Simulation summary

[r2SCAN+rVV10] a single Au adatom on Zn(0001): nearest-neighbor Zn distance at the lowest-energy site = 2.56 Å, height above the topmost atom of the clean surface at the most stable adsorption site = 2.33 Å, Bader charge at the lowest-energy site = -0.52 e, size of the adatom's Hirshfeld spin moment at its lowest-energy binding site = 0.00 μB, hcp-hollow energy minus fcc-hollow energy = -0.033 eV